First-principles data

crystal  space group  functional  result
K₃NbO₃S  #11  r2SCAN shifted to the HSE06 gap  refractive index for 589 nm light polarised parallel to the b-axis 1.79; n at 589 nm along the indicatrix axis 45° from the crystallographic c axis 1.79; real part of the refractive index at 589 nm with the electric field 31° off the a axis 1.88
MgAlVS₄  #74  r2SCAN shifted to the HSE06 gap  refractive index along the a axis at 589 nm 3.10; refractive index for 589 nm light polarised parallel to the b-axis 2.47; nc(589 nm) 2.40
LaAc(BO₃)₂  #15  r2SCAN shifted to the HSE06 gap  n at 589 nm along the indicatrix axis 33° from the crystallographic c axis 1.76; real part of the refractive index at 589 nm with the electric field 54° off the a axis 1.83; refractive index for 589 nm light polarised parallel to the b-axis 1.83
RbGaUBr6  P-31c  r2SCAN+U shifted to the HSE06 gap  refractive index for 589 nm light polarised normal to the c axis 1.89; nc(589 nm) 1.80
Ba₂SrZr₂O₇  #139  r2SCAN shifted to the HSE06 gap  refractive index for 589 nm light polarised normal to the c axis 2.00; nc(589 nm) 2.04
C₁₃H₉F₂NO  #2  r2SCAN+rVV10 shifted to the HSE06 gap  n(589 nm, E nearly ⊥ ac) 1.60; real part of the refractive index at 589 nm with the electric field 7° off the a axis 1.91; n at 589 nm along the indicatrix axis 17° from the crystallographic c axis 2.12
SrAgRhF6  P312  r2SCAN shifted to the HSE06 gap  refractive index for 589 nm light polarised normal to the c axis 1.61; nc(589 nm) 1.58
BaMnBr₆  #15  r2SCAN+U+rVV10 shifted to the HSE06 gap  refractive index for 589 nm light polarised parallel to the b-axis 1.08; real part of the refractive index at 589 nm with the electric field 5° off the a axis 1.49; index of refraction at 589 nm almost perpendicular to the ab-plane 1.65
SrDyIO₆  #163  r2SCAN shifted to the HSE06 gap  refractive index for 589 nm light polarised normal to the c axis 1.83; nc(589 nm) 1.75
Dy₂CdGe₄O₁₂  #2  r2SCAN shifted to the HSE06 gap  real part of the refractive index at 589 nm with the electric field 34° off the a axis 1.77; n at 589 nm along the indicatrix axis 15° from the crystallographic c axis 1.80; n (λ = 589 nm, E at 48° to b) 1.81
RbYHgS₃  #63  r2SCAN+rVV10 shifted to the HSE06 gap  refractive index along the a axis at 589 nm 2.39; refractive index for 589 nm light polarised parallel to the b-axis 2.29; nc(589 nm) 2.53
CuC₁₀N₂H₆Br₆  #2  r2SCAN+rVV10 shifted to the HSE06 gap  n (λ = 589 nm, E at 44° to b) 1.81; n at 589 nm along the indicatrix axis 31° from the crystallographic c axis 1.89; real part of the refractive index at 589 nm with the electric field 36° off the a axis 2.15
RbPTeO₅  #2  r2SCAN shifted to the HSE06 gap  n at 589 nm along the indicatrix axis 22° from the crystallographic c axis 1.67; index of refraction at 589 nm approximately perpendicular to the bc-plane 1.80; n (λ = 589 nm, E at 48° to b) 1.83
Li₂CeMoF₈  #2  r2SCAN+U shifted to the HSE06 gap  n (λ = 589 nm, E at 37° to b) 1.49; n at 589 nm along the indicatrix axis 41° from the crystallographic c axis 1.52; n at 589 nm along the indicatrix axis 49° from the crystallographic c axis 1.54
Ag₂AuGaF₆  #12  r2SCAN shifted to the HSE06 gap  refractive index at 589 nm normal to the bc plane 1.81; refractive index for 589 nm light polarised parallel to the b-axis 1.87; nc(589 nm) 2.14
CeP₅O₁₄  #1  r2SCAN+U shifted to the HSE06 gap  n at 589 nm along the indicatrix axis 51° from the crystallographic c axis 1.54; n at 589 nm along the indicatrix axis 39° from the crystallographic c axis 1.55; real part of the refractive index at 589 nm with the electric field 31° off the a axis 1.56
Ni2CrTi3(PO4)6  R3  r2SCAN+U shifted to the HSE06 gap  refractive index for 589 nm light polarised normal to the c axis 1.84; nc(589 nm) 1.65
V2MoSe4S2  P3m1  r2SCAN+rVV10 shifted to the HSE06 gap  refractive index for 589 nm light polarised normal to the c axis 4.09; nc(589 nm) 2.84
anti-CdCl2-type Cs₂O  -  r2SCAN+rVV10 shifted to the HSE06 gap  refractive index for 589 nm light polarised normal to the c axis 2.16; nc(589 nm) 2.14
C₁₆H₁₂N₂O₆Zn  #2  r2SCAN+rVV10 shifted to the HSE06 gap  n (λ = 589 nm, E at 29° to b) 1.63; real part of the refractive index at 589 nm with the electric field 38° off the a axis 1.88; n at 589 nm along the indicatrix axis 38° from the crystallographic c axis 2.06
BiGa₂OF₇  #44  r2SCAN shifted to the HSE06 gap with spin–orbit coupling  refractive index along the a axis at 589 nm 1.63; refractive index for 589 nm light polarised parallel to the b-axis 1.64; nc(589 nm) 1.67
Hg(AsF6)Cl  C2  r2SCAN shifted to the HSE06 gap  refractive index at 589 nm normal to the bc plane 1.54; refractive index for 589 nm light polarised parallel to the b-axis 1.59; nc(589 nm) 1.89
LiAl₂(OH)₆Br  #193  r2SCAN+rVV10 shifted to the HSE06 gap  refractive index for 589 nm light polarised normal to the c axis 1.57; nc(589 nm) 1.63
ε-GaTe  P-6m2  r2SCAN+rVV10 shifted to the HSE06 gap  refractive index for 589 nm light polarised normal to the c axis 3.41; nc(589 nm) 3.27
CsLiTlCl₃  #11  r2SCAN+rVV10 shifted to the HSE06 gap  real part of the refractive index at 589 nm with the electric field 12° off the a axis 1.72; refractive index for 589 nm light polarised parallel to the b-axis 1.74; n at 589 nm along the indicatrix axis 20° from the crystallographic c axis 1.75
PtC6N4H12Cl2  P-1  r2SCAN+rVV10 shifted to the HSE06 gap  real part of the refractive index at 589 nm with the electric field 43° off the a axis 1.61; n (λ = 589 nm, E at 30° to b) 1.76; n at 589 nm along the indicatrix axis 37° from the crystallographic c axis 1.98
CsBeScSe₃  #63  r2SCAN+rVV10 shifted to the HSE06 gap  refractive index along the a axis at 589 nm 2.63; refractive index for 589 nm light polarised parallel to the b-axis 2.36; nc(589 nm) 2.55
Na5CeSe4  Immm  r2SCAN+rVV10 shifted to the HSE06 gap  refractive index along the a axis at 589 nm 2.02; refractive index for 589 nm light polarised parallel to the b-axis 1.97; nc(589 nm) 1.99
Am₃NbO₆  #14  r2SCAN shifted to the HSE06 gap  refractive index for 589 nm light polarised parallel to the b-axis 2.73; refractive index n for 589 nm light polarised normal to (001) 3.04; refractive index along the a axis at 589 nm 3.35
C₁₂H₁₀CrO₃S  #4  r2SCAN+rVV10 shifted to the HSE06 gap  n at 589 nm along the indicatrix axis 15° from the crystallographic c axis 1.91; refractive index for 589 nm light polarised parallel to the b-axis 1.93; real part of the refractive index at 589 nm with the electric field 17° off the a axis 2.00
alpha-Ni₂P₂O₇  -  r2SCAN+U shifted to the HSE06 gap  n at 589 nm along the indicatrix axis 38° from the crystallographic c axis 1.71; real part of the refractive index at 589 nm with the electric field 14° off the a axis 1.74; refractive index for 589 nm light polarised parallel to the b-axis 1.76
Na2CaUS4  I-4m2  r2SCAN shifted to the HSE06 gap  refractive index for 589 nm light polarised normal to the c axis 2.26; nc(589 nm) 2.24